Q: What does HSE06 give for AcCu7In6O14 (R-3)?
A: The magnetization M is 0.00 μ_B/atom.

Q: What does r2SCAN give for Nb2ZnN (Cmcm)?
A: The magnetization M is 0.00 μ_B/atom.

Task: estimate the r2SCAN result for Sc10Nb6C15 (Im-3m).
Answer: magnetization M 0.02 μ_B/atom

Q: What does r²SCAN+rVV10 give for orthorhombic AgGaS2?
A: The magnetization M is 0.00 μ_B/atom.

Task: estimate the r2SCAN result for KRu4Rh4Ga6Bi2 (P4/mmm).
Answer: magnetization M 0.00 μ_B/atom

Q: What does r²SCAN+rVV10 give for K2ReO3 (Immm)?
A: The magnetization M is 0.00 μ_B/atom.

Task: estimate the r2SCAN result for Zr3NiSb7 (Pnma).
Answer: magnetization M 0.00 μ_B/atom

Q: What does r2SCAN give for Rb2LiAlF6 (Fm-3m)?
A: The magnetization M is 0.00 μ_B/atom.